| Compound | Symmetry | Case | Functional | Remark | Result |
|---|---|---|---|---|---|
| Fe2MnPt | I4/mmm | Cu incorporated on the Fe sublattice, 1 in 18 | r2SCAN | not the ground state | density of states within about 0.4 eV of the Fermi level 0.681 states/eV per atom; spin polarisation near the Fermi level -48.60 %; net spin moment of the cell 86.98 μB; largest spin moment on one atom 3.797 μB |
| Ag2GaInSr | Imm2 | neutral Sr vacancy, 25-atom cell, from the pure elements | r2SCAN | - | defect formation energy 3.20 eV |
| BaO4W | C2/c | - | PBEsol+U | - | computed widest gap near the Fermi level 4.780 eV; computed gap between filled and empty levels 4.780 eV |
| HfTaSe2Te2 | P2/m | - | BEEF-vdW | - | density of states within about 0.4 eV of the Fermi level 0.433 states/eV per atom |
| HfPdSb | P-62m | - | PET-OMat-S (machine-learned potential) | - | energy of formation -0.55 eV/atom |
| MoSe3Te5W3 | Cm | Nb incorporated on the W sublattice (site 2 of 3), 1 in 6 | OFR2 | doubtful: the moment doesn't fit the electron count, so bands are partly filled on this k-mesh | net spin moment of the cell 0.746 μB; largest spin moment on one atom 0.144 μB |
| Zn3Zr | Pm-3m | Sc incorporated on the Zr sublattice, 1 in 8 | PBEsol | - | density of states within about 0.4 eV of the Fermi level 0.651 states/eV per atom |
| ThPo2Br2 | C2/m | - | PBEsol | - | lattice constant a 7.219 Å; lattice constant b 14.35 Å; lattice constant c 7.484 Å; density 7.718 g/cm³; mean distance to the nearest neighbour 2.951 Å; β of the conventional cell 116.0 ° |